Calculated properties

polar orthorhombic (Pca21) Hf$_{0.5}$Zr$_{0.5}$O$_2$, (101) film at -1% biaxial strain, one quasi-random Hf16Zr16O64 cell, uniform polarization reversal with the polar and spacer layers swapping roles by r2SCAN+rVV10 -> mean distance moved by the anions relative to the cations 0.590 angstrom, average dynamical charge per anion along the switching path -1.97 e
ZrO$_2$ (polar orthorhombic, No. 29) doped with Nb on 6.25% of cation sites and N on 3.12% of anion sites, stress-free, one quasi-random Zr30Nb2O62N2 cell, uniform polarization reversal with the polar and spacer layers swapping roles by r2SCAN+rVV10 -> mean distance moved by the anions relative to the cations 0.573 angstrom, average dynamical charge per anion along the switching path -2.00 e
polar orthorhombic (Pca21) HfO2 with La on 6.25% of the cation sites and Nb on 6.25% of the cation sites, (001) film at -2% biaxial strain, one quasi-random Hf28La2Nb2O64 cell, uniform polarization reversal with the polar and spacer layers swapping roles by r2SCAN+rVV10 -> mean distance moved by the anions relative to the cations 0.590 angstrom, average dynamical charge per anion along the switching path -2.03 e
ZrO$_2$:(Al,Ta) in the polar Pca2₁ phase, on 6.25% and 6.25% of cation sites respectively, (001) film at 0% biaxial strain, one quasi-random Zr28Al2Ta2O64 cell, uniform polarization reversal through the tetragonal structure by r2SCAN+rVV10 -> mean distance moved by the anions relative to the cations 0.499 angstrom, average dynamical charge per anion along the switching path -1.97 e
HfO$_2$:(Ca,Ta) in the polar Pca2₁ phase, on 3.12% and 6.25% of cation sites respectively, stress-free, one quasi-random Hf29Ta2CaO64 cell, uniform polarization reversal through the tetragonal structure by r2SCAN+rVV10 -> mean distance moved by the anions relative to the cations 0.574 angstrom, average dynamical charge per anion along the switching path -1.95 e
Pca2₁ Hf$_{0.5}$Zr$_{0.5}$O$_2$ with 6.25% Sr on cation sites, compensated by vacancies on 3.12% of O sites, (111) film at +2% biaxial strain, one quasi-random Hf15Zr15Sr2O62 cell, uniform polarization reversal with the polar and spacer layers swapping roles by r2SCAN+rVV10 -> mean distance moved by the anions relative to the cations 0.390 angstrom, average dynamical charge per anion along the switching path -1.98 e
wurtzite AlN doped with Si (6.25% of cation sites), charge-compensated by cation vacancies (2.08% of cation sites), (0001) film at +3% biaxial strain, one quasi-random Al44Si3N48 cell, uniform polarization reversal through the layered hexagonal structure by r2SCAN+rVV10 -> mean distance moved by the anions relative to the cations 1.077 angstrom, average dynamical charge per anion along the switching path -3.05 e
polar orthorhombic (Pca21) Hf0.5Zr0.5O2 with Zn on 3.12% of the cation sites and compensating vacancies on 1.56% of the O sites, (001) film at 0% biaxial strain, one quasi-random Zr16Hf15ZnO63 cell, uniform polarization reversal with oxygen crossing the cation planes, through Pbcm by r2SCAN+rVV10 -> mean distance moved by the anions relative to the cations 0.705 angstrom, average dynamical charge per anion along the switching path -2.01 e
HfO$_2$:(Y,Ta) in the polar Pca2₁ phase, on 6.25% and 6.25% of cation sites respectively, (001) film at 0% biaxial strain, one quasi-random Hf28Y2Ta2O64 cell, uniform polarization reversal with the polar and spacer layers swapping roles by r2SCAN+rVV10 -> mean distance moved by the anions relative to the cations 0.569 angstrom, average dynamical charge per anion along the switching path -1.95 e
polar orthorhombic (Pca21) Hf0.5Zr0.5O2 with Er on 6.25% of the cation sites and compensating vacancies on 1.56% of the O sites, (111) film at +2% biaxial strain, one quasi-random Hf15Zr15Er2O63 cell, uniform polarization reversal through the tetragonal structure by r2SCAN+rVV10 -> mean distance moved by the anions relative to the cations 0.489 angstrom, average dynamical charge per anion along the switching path -1.95 e
wurtzite GaN with Li on 2.08% of the cation sites and Ti on 4.17% of the cation sites, stress-free, one quasi-random Ga45Ti2LiN48 cell, uniform polarization reversal through the layered hexagonal structure by r2SCAN+rVV10 -> mean distance moved by the anions relative to the cations 1.268 angstrom, average dynamical charge per anion along the switching path -2.97 e
Pca2₁ ZrO$_2$ with 6.25% Mg on cation sites, compensated by vacancies on 3.12% of O sites, (001) film at +2% biaxial strain, one quasi-random Zr30Mg2O62 cell, uniform polarization reversal with oxygen crossing the cation planes, through Pbcm by r2SCAN+rVV10 (remark: includes an atom's hop to another site) -> mean distance moved by the anions relative to the cations 0.804 angstrom, average dynamical charge per anion along the switching path -2.04 e
charge-compensated Al/Ti co-doped polar orthorhombic Hf$_{0.5}$Zr$_{0.5}$O$_2$ (Pca2_1) with Al on 6.25% and Ti on 3.12% of cation sites and vacancies on 1.56% of O sites, stress-free, one quasi-random Zr15Hf14Al2TiO63 cell, uniform polarization reversal with oxygen crossing the cation planes, through Pbcm by r2SCAN+rVV10 -> mean distance moved by the anions relative to the cations 0.783 angstrom, average dynamical charge per anion along the switching path -2.02 e
wurtzite AlN with Zn on 16.7% of the cation sites and Ti on 16.7% of the cation sites, (0001) film at +2% biaxial strain, one quasi-random Al32Zn8Ti8N48 cell, uniform polarization reversal through the layered hexagonal structure by r2SCAN+rVV10 -> mean distance moved by the anions relative to the cations 1.076 angstrom, average dynamical charge per anion along the switching path -3.06 e
ZrO$_2$:(Ba,Nb) in the polar Pca2₁ phase, on 6.25% and 12.5% of cation sites respectively, stress-free, one quasi-random Zr26Nb4Ba2O64 cell, uniform polarization reversal with the polar and spacer layers swapping roles by r2SCAN+rVV10 -> mean distance moved by the anions relative to the cations 0.544 angstrom, average dynamical charge per anion along the switching path -1.95 e
wurtzite GaN alloyed with Ca and Zr at 8.33% and 8.33% of the cation sites, respectively, (0001) film at 0% biaxial strain, one quasi-random Ga40Ca4Zr4N48 cell, uniform polarization reversal through the layered hexagonal structure by r2SCAN+rVV10 -> mean distance moved by the anions relative to the cations 1.236 angstrom, average dynamical charge per anion along the switching path -3.00 e
wurtzite ZnO doped with Ce (2.08% of cation sites), charge-compensated by cation vacancies (2.08% of cation sites), stress-free, one quasi-random Zn46CeO48 cell, uniform polarization reversal through the layered hexagonal structure by r2SCAN+rVV10 -> mean distance moved by the anions relative to the cations 1.293 angstrom, average dynamical charge per anion along the switching path -2.00 e
Pca2₁ Hf$_{0.5}$Zr$_{0.5}$O$_2$ with 3.12% Sr on cation sites, compensated by vacancies on 1.56% of O sites, (111) film at +1% biaxial strain, one quasi-random Zr16Hf15SrO63 cell, uniform polarization reversal with the polar and spacer layers swapping roles by r2SCAN+rVV10 -> mean distance moved by the anions relative to the cations 0.523 angstrom, average dynamical charge per anion along the switching path -1.96 e
Hf$_{0.5}$Zr$_{0.5}$O$_2$:(Zn,W) in the polar Pca2₁ phase, on 6.25% and 6.25% of cation sites respectively, stress-free, one quasi-random Hf14Zr14Zn2W2O64 cell, uniform polarization reversal through the tetragonal structure by r2SCAN+rVV10 -> mean distance moved by the anions relative to the cations 0.551 angstrom, average dynamical charge per anion along the switching path -1.98 e
tin-doped HfO$_2$ in the polar Pca2_1 phase, Sn on 6.25% of cation sites, (111) film at 0% biaxial strain, one quasi-random Hf30Sn2O64 cell, uniform polarization reversal through the tetragonal structure by r2SCAN+rVV10 -> mean distance moved by the anions relative to the cations 0.561 angstrom, average dynamical charge per anion along the switching path -1.94 e
wurtzite Al$_{0.75}$Sc$_{0.25}$N in which Be replaces 2.08% of the cations and O replaces 2.08% of the anions, stress-free, one quasi-random Al35Sc12BeN47O cell, uniform polarization reversal through the layered hexagonal structure by r2SCAN+rVV10 -> mean distance moved by the anions relative to the cations 1.088 angstrom, average dynamical charge per anion along the switching path -2.97 e
wurtzite AlN alloyed with Mg and Si at 16.7% and 16.7% of the cation sites, respectively, (0001) film at +1% biaxial strain, one quasi-random Al32Mg8Si8N48 cell, uniform polarization reversal through the layered hexagonal structure by r2SCAN+rVV10 -> mean distance moved by the anions relative to the cations 1.140 angstrom, average dynamical charge per anion along the switching path -3.02 e
Pca2₁ HfO$_2$ with 6.25% Sr on cation sites, compensated by vacancies on 3.12% of O sites, (001) film at 0% biaxial strain, one quasi-random Hf30Sr2O62 cell, uniform polarization reversal with the polar and spacer layers swapping roles by r2SCAN+rVV10 -> mean distance moved by the anions relative to the cations 0.511 angstrom, average dynamical charge per anion along the switching path -1.96 e
polar orthorhombic (Pca21) HfO2 with Mg on 3.12% of the cation sites and W on 3.12% of the cation sites, stress-free, one quasi-random Hf30MgWO64 cell, uniform polarization reversal through the tetragonal structure by r2SCAN+rVV10 (remark: the tetragonal structure is no minimum here, so the path may pass by others) -> mean distance moved by the anions relative to the cations 0.563 angstrom, average dynamical charge per anion along the switching path -1.96 e
Pca2₁ ZrO$_2$ with 6.25% Lu on cation sites, compensated by vacancies on 1.56% of O sites, (001) film at 0% biaxial strain, one quasi-random Zr30Lu2O63 cell, uniform polarization reversal with oxygen crossing the cation planes, through Pbcm by r2SCAN+rVV10 -> mean distance moved by the anions relative to the cations 0.714 angstrom, average dynamical charge per anion along the switching path -2.01 e
polar orthorhombic (Pca21) ZrO2 with Ca on 6.25% of the cation sites and Ta on 12.5% of the cation sites, stress-free, one quasi-random Zr26Ta4Ca2O64 cell, uniform polarization reversal with oxygen crossing the cation planes, through Pbcm by r2SCAN+rVV10 -> mean distance moved by the anions relative to the cations 0.720 angstrom, average dynamical charge per anion along the switching path -2.02 e
polar orthorhombic (Pca21) HfO2 with La on 6.25% of the cation sites and V on 6.25% of the cation sites, stress-free, one quasi-random Hf28La2V2O64 cell, uniform polarization reversal with the polar and spacer layers swapping roles by r2SCAN+rVV10 -> mean distance moved by the anions relative to the cations 0.476 angstrom, average dynamical charge per anion along the switching path -1.94 e
Pca2₁ HfO$_2$ with 12.5% Sc on cation sites, compensated by vacancies on 3.12% of O sites, (111) film at -2% biaxial strain, one quasi-random Hf28Sc4O62 cell, uniform polarization reversal with oxygen crossing the cation planes, through Pbcm by r2SCAN+rVV10 (remark: includes an atom's hop to another site) -> mean distance moved by the anions relative to the cations 0.748 angstrom, average dynamical charge per anion along the switching path -2.02 e
wurtzite-phase AlN in which 12.5% of the cations are replaced by magnesium and 12.5% by hafnium, with the substituents filling entire cation columns along the polar axis, stress-free, Al36Mg6Hf6N48 cell, uniform polarization reversal through the layered hexagonal structure by r2SCAN+rVV10 -> mean distance moved by the anions relative to the cations 1.083 angstrom, average dynamical charge per anion along the switching path -2.96 e